First-principles data

aqueous-phase H3PO4 attack cleaving the Ti–N linkage of the TiF3-NHTi(OH)3 cluster representing an oxidized titanium nitride surface (with 3 extra explicit water molecules and 1 M etchant, route where the new group first attaches to the metal) was studied in ωB97M-V/C-PCM//B3LYP-D4 (remark: this method missed its lab check; rough, as its top isn't a saddle; the metal has fewer neighbors than in many solids, so may react far more easily than its film; the metal may hold too few waters; ωB97M-V's barriers on metals are below measured ones; forms with a further bridge, which can be much lower, were left out), where its free energy of activation ΔG_act (25 °C, max. rise from reactants or any prior minimum) equals 31.9 kJ mol⁻¹ and its log10 of the Eyring rate constant per bond (s⁻¹) at 25 °C and 1 M etchant equals 7.2.

the aqueous Ti(OH)2F-OTi(OH)3 + H2O2 reaction (Ti–O cleaved, etchant O–O bond preserved, TiO2 cluster model) (explicit solvation by 3 extra H2O, etchant conc. 1 M, alternate mechanism to the lowest found, via initial addition of the new ligand to the metal) was studied in LC-ωPBE-D3(BJ)/SMD//B3LYP-D4 (remark: this method missed its lab check; the metal has fewer neighbors than in many solids, so may react far more easily than its film; the metal may hold too few waters; ωB97M-V's barriers on metals are below measured ones; forms with a further bridge, which can be much lower, were left out), where its free energy of activation ΔG_act (25 °C, max. rise from reactants or any prior minimum) equals 46.9 kJ mol⁻¹.

the oxidation of SiH2(GeH3)-H (a cluster analogue of SiGe) at its Si-H bond by ethaneperoxoic acid in aqueous media (extra explicit H2O: 3, etchant: 1 M, path: alternative to the lowest found, mechanism: one-step oxidation) was studied in r2SCAN-D4/SMD//B3LYP-D4 (remark: this method missed its lab check), where its free energy of activation ΔG_act (25 °C, max. rise from reactants or any prior minimum) equals 95.7 kJ mol⁻¹.

Within ωB97M-V/C-PCM//B3LYP-D4, reaction of Sn(OH)3-OZn(OH)(H2O)2 with HF in water breaking the Sn-O bond (cluster model of an In, Ga, Zn or Sn oxide such as IGZO or ITO) (with 3 extra explicit water molecules and 1 M etchant, route where the new group first attaches to the metal) (remark: this method missed its lab check; the metal has fewer neighbors than in many solids, so may react far more easily than its film; the metal may hold too few waters; ωB97M-V's barriers on metals are below measured ones; forms with a further bridge, which can be much lower, were left out) is found to have a free energy of activation ΔG_act (25 °C, max. rise from reactants or any prior minimum) of 60.8 kJ mol⁻¹ and a log10 of the Eyring rate constant per bond (s⁻¹) at 25 °C and 1 M etchant of 2.1.

the reaction of H3PO4 with the indium silicate model compound In(OH)2(H2O)-OSi(OH)3 to break the In–O bond under aqueous conditions (with 3 extra explicit water molecules and 1 M etchant, route where the new group first attaches to the metal) was studied in LC-ωPBE-D3(BJ)/SMD//B3LYP-D4 (remark: this method missed its lab check; the metal has fewer neighbors than in many solids, so may react far more easily than its film; the metal may hold too few waters; ωB97M-V's barriers on metals are below measured ones; forms with a further bridge, which can be much lower, were left out), where its free energy of activation ΔG_act (25 °C, max. rise from reactants or any prior minimum) equals 50.8 kJ mol⁻¹ and its log10 of the Eyring rate constant per bond (s⁻¹) at 25 °C and 1 M etchant equals 3.9.

cleavage of the Si–O bond in Si(CH3)2(OH)-OSi(OH)3, a molecular model of low-k organosilicate glass, by aqueous H3PO4 + H3O⁺ (associative route in 1 M pre-associated etchant with 3 extra explicit solvent waters) was studied in LC-ωPBE-D3(BJ)/SMD//B3LYP-D4 (remark: this method missed its lab check), where its free energy of activation ΔG_act (25 °C, max. rise from reactants or any prior minimum) equals 94.3 kJ mol⁻¹ and its log10 of the Eyring rate constant per bond (s⁻¹) at 25 °C and 1 M preassociated etchant equals -3.7.

Within r2SCAN-D4/SMD//B3LYP-D4, the reaction of Si(OH)3-NHSi(OH)3 (cluster model of silicon nitride) with HO2⁻ in water that cleaves the Si-N bond of the cluster while leaving the O-O bond of HO2⁻ intact (3 additional explicit water molecules, 1 M etchant, associative mechanism) (remark: this method missed its lab check; ωB97M-V's Si-N barriers are far below those from measured etch rates) is found to have a free energy of activation ΔG_act (25 °C, max. rise from reactants or any prior minimum) of 41.2 kJ mol⁻¹ and a log10 of the Eyring rate constant per bond (s⁻¹) at 25 °C and 1 M etchant of 5.6.

Within r2SCAN-D4/SMD//B3LYP-D4, H3O⁺-assisted cleavage of the Ti–O bond by HF in water for the Ti(OH)F2-OTi(OH)3 cluster model of TiO2 (via initial addition of the incoming ligand to the metal, 1 M etchant as a preformed complex, 3 added explicit waters) (remark: this method missed its lab check; the metal has fewer neighbors than in many solids, so may react far more easily than its film; the metal may hold too few waters; ωB97M-V's barriers on metals are below measured ones; forms with a further bridge, which can be much lower, were left out) is found to have a free energy of activation ΔG_act (25 °C, max. rise from reactants or any prior minimum) of 55.5 kJ mol⁻¹ and a log10 of the Eyring rate constant per bond (s⁻¹) at 25 °C and 1 M preassociated etchant of 3.1.

Within ωB97M-V/C-PCM//B3LYP-D4, the aqueous cleavage of the Si-H bond of SiH2(OH)-H by HF2⁻ (3 further explicit waters, etchant at 1 mol/L, associative path) (remark: this method missed its lab check) is found to have a free energy of activation ΔG_act (25 °C, max. rise from reactants or any prior minimum) of 52.2 kJ mol⁻¹ and a log10 of the Eyring rate constant per bond (s⁻¹) at 25 °C and 1 M etchant of 3.7.

Within ωB97M-V/SMD//B3LYP-D4, the aqueous cleavage of the Si-Si bond of SiF3-SiH2OH (a cluster model of silicon) by water (3 further explicit waters, in pure water, an alternative to the lowest path found, associative path) (remark: this method missed its lab check) is found to have a free energy of activation ΔG_act (25 °C, max. rise from reactants or any prior minimum) of 86.2 kJ mol⁻¹.

Within PBE0-D3(BJ)/SMD//B3LYP-D4, H3O⁺-assisted Si–N scission of Si(OSiH3)3-NHSiH3 (SiON cluster model) by H3PO4 in water (associative route in 1 M pre-associated etchant with 3 extra explicit solvent waters) (remark: this method missed its lab check; ωB97M-V's Si-N barriers are far below those from measured etch rates) is found to have a free energy of activation ΔG_act (25 °C, max. rise from reactants or any prior minimum) of 43.7 kJ mol⁻¹ and a log10 of the Eyring rate constant per bond (s⁻¹) at 25 °C and 1 M preassociated etchant of 5.1.

Within r2SCAN-D4/SMD//B3LYP-D4, H3O⁺-assisted hydrolysis of Si(CH3)2(OH)–OH (a cluster mimicking low-k organosilica) at the Si–O bond in water (3 additional explicit water molecules, 1 M etchant, associative mechanism) (remark: this method missed its lab check; probably too high, as the hydronium must stay beside the bond) is found to have a free energy of activation ΔG_act (25 °C, max. rise from reactants or any prior minimum) of 75.0 kJ mol⁻¹ and a log10 of the Eyring rate constant per bond (s⁻¹) at 25 °C and 1 M etchant of -0.3.

aqueous-phase Si–O bond breaking in the Si(OH)3-OB(OH)2 borosilicate-glass cluster model by HF and H3PO4 (associative route in 1 M pre-associated etchant with 3 extra explicit solvent waters) was studied in ωB97M-V/SMD//B3LYP-D4 (remark: this method missed its lab check), where its free energy of activation ΔG_act (25 °C, max. rise from reactants or any prior minimum) equals 63.9 kJ mol⁻¹ and its log10 of the Eyring rate constant per bond (s⁻¹) at 25 °C and 1 M preassociated etchant equals 1.6.

Within ωB97M-V/SMD//B3LYP-D4, F⁻-induced Si–Si bond scission in the silicon model cluster Si(SiH3)F2–SiH3 in water (2 additional explicit water molecules, 1 M etchant, associative mechanism) (remark: this method missed its lab check) is found to have a free energy of activation ΔG_act (25 °C, max. rise from reactants or any prior minimum) of 58.0 kJ mol⁻¹, a log10 of the Eyring rate constant per bond (s⁻¹) at 25 °C and 1 M etchant of 2.6 and a log_10 of the second-order transition-state theory rate constant per bond in M⁻¹ s⁻¹ (25 °C, dilute limit) of 7.7.

Within LC-ωPBE-D3(BJ)/SMD//B3LYP-D4, the Si–O bond-breaking reaction of the HF2⁻ anion with the aluminum silicate cluster SiF3-OAl(OH)2(H2O) in water (3 additional explicit water molecules, 1 M etchant, associative mechanism) (remark: this method missed its lab check; another path, with a much lower barrier, may be taken instead; the metal has fewer neighbors than in many solids, so may react far more easily than its film; the metal may hold too few waters; forms with a further bridge, which can be much lower, were left out) is found to have a free energy of activation ΔG_act (25 °C, max. rise from reactants or any prior minimum) of 46.8 kJ mol⁻¹ and a log10 of the Eyring rate constant per bond (s⁻¹) at 25 °C and 1 M etchant of 4.6.

the aqueous cleavage of the Si-Sb bond of SiH2(OH)-SbH2 (a cluster model of antimony-doped silicon) by water (helped by NH3) (3 additional explicit water molecules, 1 M etchant, associative mechanism) was studied in PBE0-D3(BJ)/SMD//B3LYP-D4 (remark: this method missed its lab check), where its free energy of activation ΔG_act (25 °C, max. rise from reactants or any prior minimum) equals 50.9 kJ mol⁻¹ and its log10 of the Eyring rate constant per bond (s⁻¹) at 25 °C and 1 M etchant equals 3.9.